Simulation summary

Q: What does ωB97M-V//ωB97X-D3(BJ) give for the gas-phase ligand exchange between Zr(N(CH₃)₂)4 and SiH₄ yielding Zr(N(CH₃)₂)3(SiH₃) and HN(CH₃)₂?
A: The Eckart transmission coefficient for the highest-energy transition state at 100 °C is 3.4, the Eckart transmission coefficient for the highest-energy transition state at 200 °C is 2.1, the Eckart transmission coefficient for the highest-energy transition state at 300 °C is 1.7 and the Eckart transmission coefficient for the highest-energy transition state at 400 °C is 1.4.

Task: estimate the r2SCAN molecular dynamics result for the recoil ejection of GeF3 from the surface of fluorine-modified germanium (100) (starting surface: clean, p(2×2) asymmetric dimers, amount added: 15.6 atoms/nm²) (kick along the outward normal to the group GeF3 as a whole, which has 1 Ge-Ge bond to the surface and whose Ge lies 1.12 Å below the highest atom, 1.28 nm² cell at 0 K, one trajectory after a recoil of 3.807 eV).
Answer: normal component of the GeF₃ kinetic energy after 24.39 fs 3.01 eV, normal component of the GeF₃ kinetic energy after 50.54 fs 2.00 eV, normal component of the GeF₃ kinetic energy after 79.96 fs 1.23 eV, normal component of the GeF₃ kinetic energy after 125.73 fs 0.58 eV and normal component of the GeF₃ kinetic energy after 184.57 fs 0.40 eV

Task: estimate the HSE06 hybrid DFT result for Zn_Al–Y_Al in AlN (charge +1, spin 1, about C1 symmetry, nucleus: N with 3 Al at 1.91 Å and 1 Zn at 2.19 Å, 3.31 Å from the atom with the most spin).
Answer: ¹⁴N A-tensor eigenvalue of smallest magnitude -6.32 MHz, intermediate-magnitude principal value of the ¹⁴N hyperfine tensor -6.41 MHz, largest-magnitude principal value of the ¹⁴N hyperfine tensor 36.0 MHz and core-polarization contribution to the ¹⁴N isotropic hyperfine coupling constant -14.1 MHz

Q: What does HSE06 hybrid DFT give for oxygen vacancy (V_O) in amorphous indium tin zinc oxide with In:Sn:Zn = 1:1:1 (remark: a learned potential made the glass; not checked against measurements; the RPA puts such levels lower in energy; leaves out sites that trap nothing; some of its traps are shallow in r2SCAN, and may ionise in a larger cell)?
A: The spread (1σ) of the +2/0 defect transition level over sites is 0.42 eV, the site-to-site standard deviation of the +2/0 thermodynamic transition level, allowing any energy-lowering hop in each charge state is 0.34 eV and the std. dev. over sites of the (+2/0) charge-state transition level, both charges at a fixed site is 0.33 eV.

Task: estimate the rev-vdW-DF2 result for SiH3SiH2SiH2 adsorbed on Si-terminated tetragonal WSi2(112) precovered with 9.6 CO per nm² (1.24 nm² cell) (remark: the surface itself rearranges; the layer rearranges into a lower form than its reference; the layer has a lower arrangement that the search missed; the search may have missed a lower arrangement of the layer; may include a further rebuilding of the surface; the layer is metastable).
Answer: q_ads (Bader) 0.30 e, change in work function due to adsorption -0.25 eV and upper end of the adsorbate's harmonic vibrational spectrum 2193 cm-1

Q: What does r2SCAN on PBEsol geometries give for C randomly substituted for Ni in trigonal Ni₂Al₃ in P3̄m1 (6.0 per 100 lattice sites, or 15% of the Ni sites) (remark: many defects may have changed form on relaxing; a cell changed shape, which a film might not allow)?
A: The density of states at the Fermi level is 0.28 states/(eV atom).

Task: estimate the DFT (PBEsol) result for the Σ3 (111)[11̄0] symmetric tilt CSL boundary in CsCl-type NiAl with Al substituted by Mg (one solute atom per 0.57 nm²) (remark: not checked against measurements).
Answer: impurity segregation energy at the most favourable site with respect to a substitutional lattice site in bulk NiAl (negative = exothermic) -0.31 eV

Q: What does binary-encounter-Bethe (BEB) theory on G0W0 levels//ωB97X-D3(BJ) give for gaseous TiCp(OH)3 (name: (cyclopentadienyl)trihydroxotitanium) (remark: not checked against measurements)?
A: The peak value of the total electron ionisation cross-section Q_ion is 21.8 Å² and the electron energy E_max at peak ionization cross section is 80 eV.